With transition-state theory on rev-vdW-DF2//r²SCAN+rVV10, we obtain for the reaction O-VO(OiPr)2* + H2O → O-V(OH)2(OiPr)2* (addition across a double bond; following O-H* + VO(OiPr)3 → O-VO(OiPr)2* + iPrOH; the grafted V is bonded to one O of the surface) on α-cristobalite SiO2(101) with 4.9 single silanols per nm² (1.63 nm² cell) (remark: not checked against measurements; a higher saddle may lie on the way) a log₁₀ of the rate of crossing the barrier from the gas, per free site, in s⁻¹, at p = 1 Torr and T = 100 °C of -3.1, a log₁₀ of the rate of crossing the barrier from the gas, per free site, in s⁻¹, at p = 1 Torr and T = 200 °C of -2.2, a log₁₀ of the rate of crossing the barrier from the gas, per free site, in s⁻¹, at p = 1 Torr and T = 300 °C of -1.7, a log₁₀ of the rate of crossing the barrier from the gas, per free site, in s⁻¹, at p = 1 Torr and T = 400 °C of -1.3, a lg(k/s⁻¹), adsorbed state → TS, at 100 °C of -0.6 and a lg(k/s⁻¹), adsorbed state → TS, at 200 °C of 1.9.